Task: estimate the r2SCAN shifted to the HSE06 gap result for Zn2TiO4 [C2].
Answer: long-wavelength limit of the optical refractive index n$_∞$ 2.10, electronic contribution to the dielectric constant 4.43, real part of the complex refractive index at 589 nm 2.17, birefringence in the long-wavelength limit 0.026, birefringence at a wavelength of 589 nm 0.030 and Abbe number V$_d$ 25
When Zn2TiO4 (Fd-3m) is measured, the refractive index is 2.17 (at 589 nm).

Q: What does r2SCAN shifted to the HSE06 gap give for La2AgF8 [C2/m]?
A: The long-wavelength limit of the optical refractive index n$_∞$ is 1.58, the electronic contribution to the dielectric constant is 2.48, the real part of the complex refractive index at 589 nm is 1.60, the birefringence in the long-wavelength limit is 0.113, the birefringence at a wavelength of 589 nm is 0.132 and the Abbe number V$_d$ is 27.

Q: What does r2SCAN+rVV10 shifted to the HSE06 gap give for RbTlCu$_2$Cl$_4$ [I222]?
A: The long-wavelength limit of the optical refractive index n$_∞$ is 1.89, the electronic contribution to the dielectric constant is 3.57, the real part of the complex refractive index at 589 nm is 1.94, the birefringence in the long-wavelength limit is 0.016, the birefringence at a wavelength of 589 nm is 0.019 and the Abbe number V$_d$ is 22.

Task: estimate the r2SCAN shifted to the HSE06 gap result for Ce$_2$(CN$_2$)N$_2$ [P$\bar{3}$m1].
Answer: long-wavelength limit of the optical refractive index n$_∞$ 2.72, electronic contribution to the dielectric constant 7.39, real part of the complex refractive index at 589 nm 3.27, birefringence in the long-wavelength limit 0.256, birefringence at a wavelength of 589 nm 0.283 and photon energy at which the direct absorption coefficient reaches 1 μm⁻¹ 2.28 eV

Task: estimate the r2SCAN shifted to the HSE06 gap result for Gd$_3$AgO$_6$ [P$\bar{1}$].
Answer: long-wavelength limit of the optical refractive index n$_∞$ 2.28, electronic contribution to the dielectric constant 5.18, real part of the complex refractive index at 589 nm 2.46, birefringence in the long-wavelength limit 0.440, birefringence at a wavelength of 589 nm 0.632 and photon energy at which the direct absorption coefficient reaches 1 μm⁻¹ 2.59 eV

Q: What does r2SCAN+U shifted to the HSE06 gap give for Zn$_2$MnNbO$_6$ [P1]?
A: The long-wavelength limit of the optical refractive index n$_∞$ is 2.22, the electronic contribution to the dielectric constant is 4.95, the real part of the complex refractive index at 589 nm is 2.31, the birefringence in the long-wavelength limit is 0.159, the birefringence at a wavelength of 589 nm is 0.188 and the Abbe number V$_d$ is 17.

Q: What does r2SCAN shifted to the HSE06 gap + SOC give for La$_2$BiCuSe$_5$ [Cmc2$_1$]?
A: The long-wavelength limit of the optical refractive index n$_∞$ is 3.62, the electronic contribution to the dielectric constant is 13.1, the real part of the complex refractive index at 589 nm is 4.11, the birefringence in the long-wavelength limit is 0.144, the birefringence at a wavelength of 589 nm is 0.324 and the photon energy at which the direct absorption coefficient reaches 1 μm⁻¹ is 0.85 eV.

Q: What does r2SCAN shifted to the HSE06 gap give for Gd$_3$NbO$_7$ [Pnma]?
A: The long-wavelength limit of the optical refractive index n$_∞$ is 2.09, the electronic contribution to the dielectric constant is 4.35, the real part of the complex refractive index at 589 nm is 2.13, the birefringence in the long-wavelength limit is 0.056, the birefringence at a wavelength of 589 nm is 0.063 and the Abbe number V$_d$ is 33.

Q: What does r2SCAN+rVV10 shifted to the HSE06 gap give for Ba$_2$SeS [R3m]?
A: The long-wavelength limit of the optical refractive index n$_∞$ is 2.16, the electronic contribution to the dielectric constant is 4.67, the real part of the complex refractive index at 589 nm is 2.27, the birefringence in the long-wavelength limit is 0.062, the birefringence at a wavelength of 589 nm is 0.083 and the Abbe number V$_d$ is 13.

Q: What does r2SCAN shifted to the HSE06 gap give for CsRb(NO$_3$)$_2$ [C2/c]?
A: The long-wavelength limit of the optical refractive index n$_∞$ is 1.50, the electronic contribution to the dielectric constant is 2.26, the real part of the complex refractive index at 589 nm is 1.52, the birefringence in the long-wavelength limit is 0.209, the birefringence at a wavelength of 589 nm is 0.224 and the Abbe number V$_d$ is 46.

Q: What does r2SCAN+rVV10 shifted to the HSE06 gap give for RbNdTeSe [R3m]?
A: The long-wavelength limit of the optical refractive index n$_∞$ is 2.40, the electronic contribution to the dielectric constant is 5.76, the real part of the complex refractive index at 589 nm is 2.65, the birefringence in the long-wavelength limit is 0.153, the birefringence at a wavelength of 589 nm is 0.272 and the photon energy at which the direct absorption coefficient reaches 1 μm⁻¹ is 2.78 eV.

Q: What does r2SCAN+rVV10 shifted to the HSE06 gap give for LiBaSbSe$_3$ [Pbam]?
A: The long-wavelength limit of the optical refractive index n$_∞$ is 2.44, the electronic contribution to the dielectric constant is 5.97, the real part of the complex refractive index at 589 nm is 2.67, the birefringence in the long-wavelength limit is 0.036, the birefringence at a wavelength of 589 nm is 0.063 and the photon energy at which the direct absorption coefficient reaches 1 μm⁻¹ is 2.53 eV.

Task: estimate the r2SCAN shifted to the HSE06 gap result for Ca7H12At2 [P-6].
Answer: long-wavelength limit of the optical refractive index n$_∞$ 2.13, electronic contribution to the dielectric constant 4.52, real part of the complex refractive index at 589 nm 2.22, birefringence in the long-wavelength limit 0.027, birefringence at a wavelength of 589 nm 0.041 and Abbe number V$_d$ 17

Task: estimate the r2SCAN shifted to the HSE06 gap result for cubic hafnium pyrovanadate [Pa$\bar{3}$].
Answer: long-wavelength limit of the optical refractive index n$_∞$ 1.94, electronic contribution to the dielectric constant 3.77, real part of the complex refractive index at 589 nm 2.01, Abbe number V$_d$ 18, photon energy at which the direct absorption coefficient reaches 1 μm⁻¹ 4.24 eV and calculated energy difference ΔE (absorption onset minus band gap) 0.10 eV

Task: estimate the r2SCAN shifted to the HSE06 gap result for Li2PmSmSe4 [P2/m].
Answer: long-wavelength limit of the optical refractive index n$_∞$ 2.50, electronic contribution to the dielectric constant 6.27, real part of the complex refractive index at 589 nm 2.71, birefringence in the long-wavelength limit 0.110, birefringence at a wavelength of 589 nm 0.148 and photon energy at which the direct absorption coefficient reaches 1 μm⁻¹ 3.14 eV

Q: What does r2SCAN shifted to the HSE06 gap give for Na3TmY2S6 [C2/m]?
A: The long-wavelength limit of the optical refractive index n$_∞$ is 2.20, the electronic contribution to the dielectric constant is 4.83, the real part of the complex refractive index at 589 nm is 2.30, the birefringence in the long-wavelength limit is 0.106, the birefringence at a wavelength of 589 nm is 0.130 and the Abbe number V$_d$ is 16.